Simulation summary

Si(100)-(2×1) with one NH2 and one H on each dimer (NH2 all on the same side of the row) and adsorbed N2, molecular adsorption, coverage 0.85 nm⁻² / r2SCAN+rVV10 / shortest non-bonded adsorbate N to surface H distance: 2.50 Å / largest change in N-N bond length on adsorption: 0.000 Å
hydroxylated m-HfO2(-111) with 2.3 terminal and 2.3 bridging OH groups per nm², gain peak (mostly the C-F stretch of CF bonded to C and two F) in the infrared difference spectrum (after less before, reacting groups only, field normal to the surface, 20 cm-1 line width) of the step OH* + CF3COOH → O2CCF3* + H2O, lateral cell size 1.3 nm² / r2SCAN+rVV10 (remark: such values missed their lab check in r2SCAN+rVV10; the product may have lower forms) / ω_harm: 1202 1/cm
CH2C(O)O(a) → CHC(O)O(a) + H(a) on the Mo(321) facet / harmonic transition-state theory on r2SCAN+rVV10//rev-vdW-DF2 (remark: the same calculation in rev-vdW-DF2 missed its lab check on barriers) / log₁₀ of the forward rate constant kf (s⁻¹) at 200 °C: 7.8 / log₁₀ of the forward rate constant kf (s⁻¹) at 300 °C: 8.7 / log₁₀ of the forward rate constant kf (s⁻¹) at 400 °C: 9.4 / lg(k_rev/s⁻¹) at 300 °C, site-normalised, unit coverages: 3.4
non-crystalline Si3N4 with 4.3 surface NH2 and 4.3 surface NH per square nanometer, reaction N-H* + Hf(NMe2)4 → N-Hf(NMe2)3* + HNMe2 (Hf(NMe2)4 = tetrakis(dimethylamido)hafnium) at a full inhibitor layer of butylamine (bound by BuNH2 → C4H11N*; 1.7 per nm²), less one molecule per cell,, lateral cell area: 1.16 nm² / rev-vdW-DF2//r2SCAN+rVV10 (remark: not checked against measurements; its edge-sharing tetrahedra may be unusually reactive; one patch of a glass that a learned potential made; the slab has a lower form) / transition-state level, with the zero of energy at the separated reactants: -0.85 eV / transition-state energy relative to the adsorbed state: 0.35 eV / inhibitor-induced shift in transition-state energy (inhibited minus uninhibited surface, each at its best site): -0.21 eV / reaction energy from the separated reactants to the adsorbed products: -0.89 eV / reaction energy including product desorption, relative to the separated reactants: -1.15 eV
amorphous phase of In-Ga-Zn-O with 1:2:1 cation stoichiometry, O atom (bonded to 2 Ga and 1 Zn at 1.80 to 2.02 Å), quenched sample no. 3, free of defects / r2SCAN with semicore states (remark: such values missed their lab check; a learned potential made the glass) / ¹⁷O quadrupole coupling constant (C_Q): 4.97 MHz
TiN [Fm-3m] / RPBE on r2SCAN geometries / formation enthalpy: -1.52 eV per atom; vs lab value: formation enthalpy -336.8 kJ/mol, or -1.745 eV/atom (NaCl type, 298 K)
Hf1 O4 Zr1 [Pc], Mg_Hf, polar orthorhombic phase, Hf and Zr in alternate (001) planes, charge -1, spin 1/2, about C1 symmetry, nucleus: O with 1 Hf at 2.06 Å and 2 Zr at 2.06 to 2.16 Å, 2.83 Å from the atom with the most spin / DD-PBE0 on HSE06 geometries / a_iso(¹⁷O): -3.54 MHz / ¹⁷O anisotropic HFCC A_aniso (A∥ = A_iso + 2A_aniso): -3.26 MHz / oxygen-17 quadrupole coupling constant (QCC): -1.12 MHz / Voronoi atomic spin population ρ: 0.017 electrons
amorphous phase of In-Ga-Zn-O with 3:1:2 cation stoichiometry, O atom (bonded to 1 In and 2 Zn; 3.89 Å from the defect) at interstitial H (charge -1; as a hydroxyl; nearest metals Zn at 2.5 Å, Ga at 2.6 Å, Zn at 2.6 Å, Zn at 2.6 Å and In at 2.7 Å) / LAK on r2SCAN geometries (remark: such values missed their lab check; a learned potential made the glass; it may ionize in a larger cell; metals trap two of the electrons, and in HSE06 such forms are almost never as stable as charge +1; includes a lasting rearrangement of the glass) / ¹⁷O quadrupole coupling constant (C_Q): 3.98 MHz